Calculated properties

ZrHfGe$_{2}$Si$_{2}$ (#5), lattice fixed to that of ZrTiGe$_{2}$Si$_{2}$ by optB88-vdW => density of states within about 0.2 eV of the Fermi energy 0.315 states/eV per atom
Zn$_{2}$BTaAs$_{4}$ (#82) by DFT (PBEsol) => formation energy per atom 0.11 eV/atom
gallium aluminum nitride (GaAlN$_{2}$) (#156), P3m1 configuration, 33% heteroatomic pairs by DFT (PBEsol) => volume per atom 10.9 Å³/atom
Tl$_{2}$Ga$_{2}$SSe$_{3}$ (#156) by PBE+D3(BJ) => volume per atom 26.7 Å³/atom
Fe2Pt3Ni3 (P4mm), -1% biaxial strain in the (001) plane by DFT (PBE) => net spin moment 1.16 μB per atom
Co2NiAgAl4 (Pmmm), -1.5% uniaxial strain along [100], other dimensions held by DFT (PBE) => net spin moment 0.13 μB per atom
double perovskite Sr$_{2}$IrCoO$_{6}$ (#87) by revTPSS => net spin moment 0.60 μB per atom
KF (potassium fluoride) (#225), +2.4% biaxial strain parallel to (001) by GW (G0W0 from LDA) => calculated min. direct gap 9.957 eV [experimental value: unstrained KF (Fm-3m): band gap = 10.5 eV]